Calculated properties

HZO (HfZrO4) (Pc, monoclinic), H–Ti complex (H_i–Ti_Hf), polar orthorhombic phase, Hf and Zr in alternate (001) planes, charge -3, spin 1, about C1 symmetry, nucleus: H with 1 Hf at 1.97 Å, 1 Zr at 1.97 Å and 2 O at 2.15 to 2.17 Å, part of the defect, 2.64 Å from the atom with the most spin by DD-PBE0 on HSE06 geometries -> ¹H isotropic hyperfine coupling constant -1.29 MHz, ¹H dipolar hyperfine coupling T (A∥ = a_iso + 2T) 4.10 MHz, Voronoi spin population of the atom 0.020 electrons
monoclinic zirconia, H–La complex (H_i–La_Zr), charge +1, spin 1/2, about C1 symmetry, nucleus: H with 1 O at 0.98 Å, 1 Zr at 2.34 Å and 1 La at 2.86 Å, part of the defect, 3.98 Å from the atom with the most spin by PBEsol on HSE06 geometries (remark: a lower, rearranged state exists) -> ¹H isotropic hyperfine coupling constant -0.03 MHz, ¹H dipolar hyperfine coupling T (A∥ = a_iso + 2T) 0.76 MHz, Voronoi spin population of the atom 0.000 electrons
wurtzite gallium nitride, H–Ca complex (H_i–Ca_Ga), charge +1, spin 1/2, about C1 symmetry, nucleus: H with 1 N at 1.02 Å, part of the defect, 4.76 Å from the atom with the most spin by DD-PBE0 on HSE06 geometries -> ¹H isotropic hyperfine coupling constant 0.31 MHz, ¹H dipolar hyperfine coupling T (A∥ = a_iso + 2T) 0.62 MHz, Voronoi spin population of the atom 0.000 electrons
HfSiO4 (I41/amd), La on Hf's site next to interstitial H, charge +2, spin 1, about C1 symmetry, nucleus: H with 1 O at 0.99 Å and 1 La at 2.65 Å, part of the defect, 6.68 Å from the atom with the most spin by r²SCAN on HSE06 geometries (remark: the defect's images may have set the spin's place) -> ¹H isotropic hyperfine coupling constant -0.05 MHz, ¹H dipolar hyperfine coupling T (A∥ = a_iso + 2T) 0.17 MHz, Voronoi spin population of the atom 0.000 electrons
C (Fd-3m), Mg on C's site next to interstitial H, charge +1, spin 1, about C3v symmetry, nucleus: H with 1 C at 1.01 Å and 1 Mg at 1.58 Å, part of the defect, 2.22 Å from the atom with the most spin by PBEsol on HSE06 geometries -> ¹H isotropic hyperfine coupling constant 0.23 MHz, ¹H dipolar hyperfine coupling T (A∥ = a_iso + 2T) 0.19 MHz, Voronoi spin population of the atom 0.042 electrons
monoclinic HfO2 (P21/c), W on Hf's site next to interstitial H, charge -1, spin 1, about C1 symmetry, nucleus: H with 1 W at 1.64 Å, part of the defect, 1.64 Å from the atom with the most spin by PBEsol on HSE06 geometries -> ¹H isotropic hyperfine coupling constant -31.9 MHz, ¹H dipolar hyperfine coupling T (A∥ = a_iso + 2T) 9.59 MHz, Voronoi spin population of the atom 0.080 electrons
θ-Al2O3 (C2/m), Mg on Al's site next to interstitial H, charge -1, spin 1/2, on the Al site with 6 O at a mean 1.93 Å, about C1 symmetry, nucleus: H with 1 O at 1.43 Å, part of the defect and with the most spin by PBEsol on HSE06 geometries (remark: this charge is never the stable one) -> ¹H isotropic hyperfine coupling constant 700 MHz, ¹H dipolar hyperfine coupling T (A∥ = a_iso + 2T) 11.6 MHz, Voronoi spin population of the atom 0.465 electrons
zinc-blende GaP (F-43m), vacancy of P next to interstitial H, charge -1, spin 1/2, about Cs symmetry, nucleus: H with 1 Ga at 1.59 Å, part of the defect, 2.29 Å from the atom with the most spin by DD-PBE0 on HSE06 geometries -> ¹H isotropic hyperfine coupling constant -15.5 MHz, ¹H dipolar hyperfine coupling T (A∥ = a_iso + 2T) 7.74 MHz, Voronoi spin population of the atom 0.084 electrons
cubic Y2O3 (Ia-3), interstitial H next to interstitial H, charge -1, spin 1/2, about C3 symmetry, nucleus: H with 4 Y at 2.31 Å and 6 O at 2.54 to 2.59 Å, part of the defect, 4.17 Å from the atom with the most spin by HSE06 (remark: this charge is never the stable one) -> ¹H isotropic hyperfine coupling constant 0.54 MHz, ¹H dipolar hyperfine coupling T (A∥ = a_iso + 2T) 0.86 MHz, Voronoi spin population of the atom 0.000 electrons